{"formula": "TiO2 in the rutile structure with Pb on 1 of the Ti sites and H on 2 of the interstitial sites in 16 formula units", "case": "space group P1, fully optimized lattice, most stable atomic arrangement found", "xc": "r2SCAN+rVV10", "remark": "not checked against measurements; the rutile cell can't hold a distortion that may lower it", "O weight at the valence band maximum (VBM)": 0.44, "Pb weight at the valence band maximum (VBM)": 0.34, "Ti weight at the valence band maximum (VBM)": 0.22, "normalized projection of the CBM onto Ti atoms": 0.94, "normalized projection of the CBM onto O atoms": 0.05}
{"formula": "perovskite SrZrO3 supercell of 8 formula units with 2 Sr replaced by Bi and another 1 Sr removed", "case": "lowest-energy ordering sampled, stress-free Pm structure", "xc": "r2SCAN+rVV10", "remark": "not checked against measurements", "O weight at the valence band maximum (VBM)": 0.81, "Bi weight at the valence band maximum (VBM)": 0.17, "normalized projection of the CBM onto Zr atoms": 0.67, "normalized projection of the CBM onto Bi atoms": 0.13, "normalized projection of the CBM onto O atoms": 0.13, "normalized projection of the CBM onto Sr atoms": 0.07}
{"formula": "CaO in the rock-salt structure with Ba occupying 2 of the 16 Ca sites in the cell", "case": "one quasi-random cell, stress-free, space group Fmmm", "xc": "r2SCAN+rVV10", "remark": "not checked against measurements", "O weight at the valence band maximum (VBM)": 0.92, "Ba weight at the valence band maximum (VBM)": 0.06, "normalized projection of the CBM onto Ca atoms": 0.81, "normalized projection of the CBM onto Ba atoms": 0.15}
{"formula": "8-formula-unit SrZrO3 perovskite supercell with 4 Hf substituted for Zr", "case": "P-1, one SQS, σ_ij = 0", "xc": "r2SCAN+rVV10", "remark": "not checked against measurements", "O weight at the valence band maximum (VBM)": 0.94, "normalized projection of the CBM onto Zr atoms": 0.58, "normalized projection of the CBM onto Hf atoms": 0.26, "normalized projection of the CBM onto Sr atoms": 0.09, "normalized projection of the CBM onto O atoms": 0.07}